DFT results

When the etch step (*O)3Si(OH) + H2O(g) → (*O)2Si(OH)2 + *OH (H2O breaking the Si-O back bond) on amorphous SiO₂ surface with 1.4 free OH/nm² (Si site with initial Si-O bond lengths of 1.62, 1.63, 1.65 and 1.66 Å, cleavage of the 1.66 Å bond, 1.45 nm² surface cell) is calculated with RPBE//r2SCAN+rVV10 (remark: r2SCAN+rVV10 missed its lab check on barriers; one patch of a glass that a learned potential made; one site of one small amorphous model; the surface is metastable, as it has a lower form), the activation energy Ea with respect to the adsorbed reactant state is 0.56 eV, the ΔETS vs. isolated reactants is 0.48 eV and the Ea (reverse) is 1.45 eV.